First-principles data

DFT (PBEsol) predicts that In$_3$Ga$_4$SbAs$_6$ (Cm) has an elastic-constant Debye temperature T$_D$ of 271.5 K.
hybrid DFT (HSE06) gives CaLa$_2$ZrO$_6$ (R$\bar{3}$) a calculated lowest direct bandgap of 5.981 eV.
r2SCAN-L gives MnPt$_2$Ga (P4/mmm) (remark: not the ground state; doubtful: it includes the strain energy of another functional's geometry) a ΔE$_f$ of -0.55 eV per atom.
DD-RSH-CAM predicts that LuAlB2O6 (R-3) has a calculated energy gap of 10.04 eV.